Calculated properties

crystal, space group, functional, remark, lowest optical phonon at the zone centre (negative if imaginary) [cm⁻¹]
W2La3N6, I4/mmm, PET-OMAD-S (machine-learned potential), -, 60.44
Al2Si2O7, C2/m, GGA-PBEsol, -, 14.45
MnFe2Ni, I4/mmm, PET-OMat-S (machine-learned potential), -, 193.7
Al2CaTe4, P4/nbm, GGA-PBEsol, -, 51.08
Ni2Mo, P6/mmm, GGA-PBEsol, -, 105.1
double perovskite PtLa2MgO6, -, GGA-PBEsol, -, 78.34
GaInYLa, F-43m, MACE-MPA-0 (machine-learned potential), -, 98.50
Fe7Mn, Cmmm, r²SCAN, doubtful, -51.49
NbTaTi2O8, Immm, SevenNet-0 (machine-learned potential), -, 83.01
MgBi2Te4, R-3m, PET-OMat-S+D3(BJ) (machine-learned potential), -, 32.55
Ni5Si, Cmmm, GGA-PBEsol, -, 186.3
Cd2SnSiP4, I-4, SevenNet-l3i5 (machine-learned potential), -, 61.33
IrLaCa2, Pnma, GGA-PBEsol, -, 36.40
ZrMnSrN3, P2_1/m, GGA-PBEsol, -, 97.79
Sn2Au3Sb2, C2/m, GGA-PBEsol, -, 30.58
Ca4YIn5, P4/mmm, SevenNet-l3i5 (machine-learned potential), -, 33.03
Al3Rh2Fe, P4/mmm, SevenNet-0 (machine-learned potential), -, 101.2
Pt4Mo5, I4/mmm, GGA-PBEsol, -, 103.0
Ag3Y3Si2Ge, P-62m, MACE-MPA-0 (machine-learned potential), -, 82.27
Hf5TiN5, C2/m, PET-OMAD-S (machine-learned potential), -, 118.8
Ga12Mn, Im-3, GGA-PBEsol, -, 82.82
NiTeS2, R-3m, GGA-PBEsol, -, 54.62
PdCoFeMn, P4mm, PET-OMat-S (machine-learned potential), doubtful: it relaxed to a cell whose proportions differ from the given one's by over 8%, 127.3
KSrRhH6, F-43m, PET-OMat-S (machine-learned potential), -, 111.3